Simulation summary

formula & space group & case & functional & remark & substitution energy [eV] \\
\hline
rhombohedral Ti$_{2}$Co$_{3}$Sn$_{2}$ & #160 & Ni substituting for Co (Ni$_\text{Co}$) (site 3 of 3), 1 out of 12 & r2SCAN & doubtful: the cells may be in different spin or electronic states, so their differences needn't come from the stated change & -0.14 \\
hexagonal Ir$_{3}$Co & #187 & Fe substituting for Ir (Fe$_\text{Ir}$) (next to 12 Ir), 1 out of 27 & r2SCAN & - & -0.59 \\
wurtzite GaP & P63mc & Ta substituting for Ga, 1 in 18 & HSE06 & doubtful: it includes the strain energy of another functional's geometry & 2.11 \\
tetragonal Ir$_{2}$Co$_{3}$ & #139 & Fe substituting for Ir (Fe$_\text{Ir}$), 1 out of 10 & PBEsol & - & -0.20 \\
monoclinic NaO$_{4}$I & #15 & Mg substituting for Na (Mg$_\text{Na}$), 1 out of 4 & PET-OMAD-S (machine-learned potential) & - & -1.70 \\
Na2MgAlF7 & Imma & S substituting for F (next to 1 Al), 1 in 28 & PBEsol & - & 5.97 \\
InAl7P2As6 & Pm & Pb substituting for Al (site 6 of 7), 1 in 14 & PBEsol & - & 2.01 \\
D022 Pd$_{3}$In & - & Fe substituting for Pd (Fe$_\text{Pd}$) (site 2 of 2), 1 out of 24 & PET-OMat-S (machine-learned potential) & - & 0.96 \\